Simulation summary

r2SCAN predicts that K2CaCd2O4 (space group C2/m) has an energy above the convex hull of 22 meV/atom, an E_coh of 3.62 eV/atom and a ρ_calc of 4.27 g/cm³.